Simulation summary

RuGe2 (space group Cmce) by SCAN -> D(E) averaged from about 0.4 eV below to about 0.4 eV above EF 0.558 states/eV per atom
WNbAl10 (space group P312), -3% uniaxial strain along [0001], other dimensions held by vdW-DF (remark: doubtful) -> D(E) averaged from about 0.4 eV below to about 0.4 eV above EF 0.291 states/eV per atom
Be3Ti (space group R-3m) by PBEsol -> D(E) averaged from about 0.4 eV below to about 0.4 eV above EF 0.530 states/eV per atom, spin polarization near the Fermi level -8.09 %, maximum spin magnetic moment on a single atom 0.591 μB
ScRh6C2S2 (space group Pm), +1% equibiaxial strain in (100) by PW91 -> D(E) averaged from about 0.4 eV below to about 0.4 eV above EF 0.590 states/eV per atom
ordered W0.75Mo0.25Si2 (space group C2/m), 10 GPa by WC -> D(E) averaged from about 0.4 eV below to about 0.4 eV above EF 0.114 states/eV per atom
Hf3Nb2WN6 (space group Cmmm) by PBEsol -> D(E) averaged from about 0.4 eV below to about 0.4 eV above EF 0.439 states/eV per atom
Ti6VSiC4 (space group P-6m2) by rSCAN -> D(E) averaged from about 0.4 eV below to about 0.4 eV above EF 0.431 states/eV per atom, spin polarization near the Fermi level 13.69 %, maximum spin magnetic moment on a single atom 1.613 μB
RuZrMo4N6 (space group P3m1), uniaxially strained by +1% along [1-100] by PBE -> D(E) averaged from about 0.4 eV below to about 0.4 eV above EF 0.552 states/eV per atom, strain energy 0.979 meV atom⁻¹, σ (uniaxial, tension positive) 3.296 GPa